Calculated properties

rev-vdW-DF2 gives the reaction Ir(MeCp)(cod)* → Ir(cyclo[C(CH2)CHCHCHCH])(cod)* + H* on Ir(211) precovered with 1.1 (MeCp) per nm² (1.82 nm² cell, cod: 1,5-cyclooctadiene) a C-H bond length in the transition state (breaking bond) of 1.44 Å, a modulus of the imaginary harmonic frequency of the transition structure on a rigid slab of 766 cm^-1, a transition-state net Bader charge of the adsorbate of -0.36 e and a ZPE correction to Ea,fwd of -0.16 eV.